DFT results

We ran HSE06 hybrid DFT on AuC2Hf4P (P-6m2, #187) and found that its formation energy is -0.99 eV/atom.

When Mg2Cd2ZnTe5 (magnesium cadmium zinc telluride) (R3m, #160) is calculated with r2SCAN+D3(BJ)-ATM, the formation energy is -0.72 eV/atom.

When Hg3SSe2 (Cc, #9) is calculated with MACE-MPA-0 (machine-learned potential), the formation energy is -0.19 eV/atom.

When Hf6VMoSi4 (hafnium vanadium molybdenum silicide) (C2/m, #12) is calculated with DFT (PBEsol), the formation energy is -0.49 eV/atom.

When Sr2SSe (R3m) is calculated with DFT-LDA, the formation energy is -2.28 eV/atom.

We ran optB88-vdW on TaAg2Cu3 intermetallic (P4mm, #99) and found that its formation energy is 0.14 eV/atom.

We ran r2SCAN meta-GGA on ordered GaP0.25As0.75 (Amm2, #38) and found that its formation energy is -0.47 eV/atom.

When LaCu2Ag3 intermetallic (P6/mmm, #191) is calculated with OFR2, the formation energy is -0.11 eV/atom.

We ran PET-MAD-S 1.6 (machine-learned potential) on Nb2W5 (R-3m) and found that its formation energy is -0.04 eV/atom.

When PbSnS2 (P4/mmm) is calculated with HSE06 hybrid DFT, the formation energy is -0.45 eV/atom.

We ran r2SCAN+D4 on At2KNaO6 (R3, #146) (remark: doubtful: it includes the strain energy of another functional's geometry) and found that its formation energy is -1.13 eV/atom.

When Cu2Ag5 intermetallic (C2/m, #12) is calculated with r2SCAN meta-GGA, the formation energy is 0.09 eV/atom.